DFT results

## BeMnSe$_2$ (No. 122)
r²SCAN + spin-orbit coupling results
magnetic anisotropy constant K: 0.14 MJ/m³
magnetocrystalline anisotropy energy: 0.073 meV per magnetic atom

## Cu$_4$CrS$_4$ (No. 121)
r²SCAN + spin-orbit coupling results
magnetic anisotropy constant K: 0.060 MJ/m³
magnetocrystalline anisotropy energy: 0.057 meV per magnetic atom

## Ti$_6$MnCo$_5$ (No. 71)
r²SCAN + spin-orbit coupling results
magnetic anisotropy constant K: 0.0046 MJ/m³

## RhPd7Pt4 (P-3m1)
r²SCAN + spin-orbit coupling results
magnetic anisotropy constant K: 2.81 MJ/m³
magnetocrystalline anisotropy energy: 3.2 meV per magnetic atom
anisotropy field: 23 T
hardness parameter κ: 6.05
theoretical maximum energy product: 19 kJ/m³

## Ni$_9$IrGa$_2$ (No. 123)
r²SCAN + spin-orbit coupling results
magnetic anisotropy constant K: 3.39 MJ/m³
magnetocrystalline anisotropy energy: 0.36 meV per magnetic atom
anisotropy field: 19 T
hardness parameter κ: 4.51
theoretical maximum energy product: 42 kJ/m³

## Cr$_3$Se$_2$S$_2$ (No. 12)
r²SCAN + spin-orbit coupling results
magnetic anisotropy constant K: 0.21 MJ/m³
magnetocrystalline anisotropy energy: 0.057 meV per magnetic atom
anisotropy field: 0.59 T
hardness parameter κ: 0.57
theoretical maximum energy product: 162 kJ/m³

## BaVMo$_2$O$_8$ (No. 164)
r²SCAN + spin-orbit coupling results
magnetic anisotropy constant K: 0.20 MJ/m³
magnetocrystalline anisotropy energy: 0.26 meV per magnetic atom

## Nb2Fe3Zn (R-3m)
r²SCAN + spin-orbit coupling results
magnetic anisotropy constant K: 1.06 MJ/m³
magnetocrystalline anisotropy energy: 0.18 meV per magnetic atom

## MnNiAs$_4$ (No. 10)
r²SCAN + spin-orbit coupling results
magnetic anisotropy constant K: 0.14 MJ/m³
magnetocrystalline anisotropy energy: 0.088 meV per magnetic atom

## CaMg$_6$VO$_8$ (No. 123)
r²SCAN + spin-orbit coupling results
magnetic anisotropy constant K: 0.0031 MJ/m³
magnetocrystalline anisotropy energy: 0.0031 meV per magnetic atom

## NbFe$_2$Ni$_9$ (No. 123)
r²SCAN + spin-orbit coupling results
magnetic anisotropy constant K: -0.49 MJ/m³
magnetocrystalline anisotropy energy: -0.069 meV per magnetic atom

## YCo (Pm-3m)
r²SCAN + spin-orbit coupling results
magnetic anisotropy constant K: -0.29 MJ/m³
magnetocrystalline anisotropy energy: -0.072 meV per magnetic atom

## LaCrB4 (Pbam, #55)
r²SCAN + spin-orbit coupling results
magnetic anisotropy constant K: 0.013 MJ/m³
magnetocrystalline anisotropy energy: 0.0055 meV per magnetic atom

## CoNi (No. 141)
r²SCAN + spin-orbit coupling results
magnetic anisotropy constant K: -0.065 MJ/m³
magnetocrystalline anisotropy energy: -0.0043 meV per magnetic atom
measured: Co0.5Ni0.5 (alloy, Fm-3m): magnetic anisotropy constant = -0.0108 MJ/m³ (293 K, K1; composition in %)

## Nb$_2$Mn$_3$Si (No. 194)
r²SCAN + spin-orbit coupling results
magnetic anisotropy constant K: -0.13 MJ/m³
magnetocrystalline anisotropy energy: -0.022 meV per magnetic atom

## V$_3$Mn$_5$ (No. 65)
r²SCAN + spin-orbit coupling results
magnetic anisotropy constant K: 0.0026 MJ/m³
magnetocrystalline anisotropy energy: 0.0002 meV per magnetic atom

## Mn$_5$Co$_6$Si (No. 71)
r²SCAN + spin-orbit coupling results
magnetic anisotropy constant K: 0.17 MJ/m³
magnetocrystalline anisotropy energy: 0.013 meV per magnetic atom
anisotropy field: 0.24 T
hardness parameter κ: 0.26
theoretical maximum energy product: 296 kJ/m³

## Li$_3$TiV$_2$O$_6$ (No. 2)
r²SCAN + spin-orbit coupling results
magnetic anisotropy constant K: 0.038 MJ/m³
magnetocrystalline anisotropy energy: 0.013 meV per magnetic atom

## Sr$_2$CoAsN (No. 123)
r²SCAN + spin-orbit coupling results
magnetic anisotropy constant K: -0.13 MJ/m³
magnetocrystalline anisotropy energy: -0.085 meV per magnetic atom

## VMoPt4 (Pmmm)
r²SCAN + spin-orbit coupling results
magnetic anisotropy constant K: 0.11 MJ/m³
magnetocrystalline anisotropy energy: 0.063 meV per magnetic atom

## YFe$_4$As$_2$ (No. 136)
r²SCAN + spin-orbit coupling results
magnetic anisotropy constant K: -0.28 MJ/m³
magnetocrystalline anisotropy energy: -0.047 meV per magnetic atom

## Ni8Ir2Zn (C2/m)
r²SCAN + spin-orbit coupling results
magnetic anisotropy constant K: 2.37 MJ/m³
magnetocrystalline anisotropy energy: 0.19 meV per magnetic atom
anisotropy field: 10 T
hardness parameter κ: 2.96
theoretical maximum energy product: 68 kJ/m³

## BaMnUO$_6$ (No. 149)
r²SCAN + spin-orbit coupling results
magnetic anisotropy constant K: 0.41 MJ/m³
magnetocrystalline anisotropy energy: 0.37 meV per magnetic atom
anisotropy field: 4.2 T
hardness parameter κ: 2.93
theoretical maximum energy product: 12 kJ/m³

## V$_2$Ni$_3$Ge (No. 194)
r²SCAN + spin-orbit coupling results
magnetic anisotropy constant K: -0.19 MJ/m³
magnetocrystalline anisotropy energy: -0.044 meV per magnetic atom

## NiPd4Al (Cmmm)
r²SCAN + spin-orbit coupling results
magnetic anisotropy constant K: 0.17 MJ/m³
magnetocrystalline anisotropy energy: 0.086 meV per magnetic atom

## Hf2FeCo2 (Immm)
r²SCAN + spin-orbit coupling results
magnetic anisotropy constant K: 0.45 MJ/m³
magnetocrystalline anisotropy energy: 0.071 meV per magnetic atom

## MnSiS4 (C2/m)
r²SCAN + spin-orbit coupling results
magnetic anisotropy constant K: 0.024 MJ/m³
magnetocrystalline anisotropy energy: 0.016 meV per magnetic atom

## Ca$_2$CoIr$_2$ (No. 71)
r²SCAN + spin-orbit coupling results
magnetic anisotropy constant K: 2.28 MJ/m³
magnetocrystalline anisotropy energy: 1.4 meV per magnetic atom

## Ti$_2$FeNiRh$_2$Al$_2$ (No. 115)
r²SCAN + spin-orbit coupling results
magnetic anisotropy constant K: 0.054 MJ/m³
magnetocrystalline anisotropy energy: 0.036 meV per magnetic atom

## Cr$_2$Fe$_5$SiB$_2$ (No. 127)
r²SCAN + spin-orbit coupling results
magnetic anisotropy constant K: 0.035 MJ/m³
magnetocrystalline anisotropy energy: 0.0037 meV per magnetic atom

## Mo2Ni3Si (P63/mmc)
r²SCAN + spin-orbit coupling results
magnetic anisotropy constant K: -0.38 MJ/m³

## Ga$_2$Cr$_4$O$_9$ (No. 165)
r²SCAN + spin-orbit coupling results
magnetic anisotropy constant K: -0.14 MJ/m³
magnetocrystalline anisotropy energy: -0.032 meV per magnetic atom